{"compound": "Ta₄ZnB", "space_group": "P4/mcc", "system": "(112) slab", "method": "r²SCAN", "γ_surf [J/m^2]": 2.97}